Task: estimate the transition-state theory on r²SCAN+rVV10 result for the reaction Ru(acac)2(CO)2 → Ru(acac)2(CO)* + CO (Ru(acac)2(CO)2 = bis(acetylacetonato)dicarbonylruthenium) on methyl-functionalized amorphous SiO2 (model of SiOCH) with 2.8 Si-CH3/nm² and 1.4 OH/nm² (1.45 nm² cell, gas at 10 Pa) (remark: this method missed its lab check on sticking probabilities; one patch of a glass that a learned potential made; the slab may have a lower form; with estimated vibrations).
Answer: log10 of the first-order pre-exponential factor for reaction of the adsorbed species in s⁻¹ at 250 °C 12.7 and base-10 logarithm of the unimolecular rate constant from the adsorbed state in s⁻¹ at 250 °C -5.1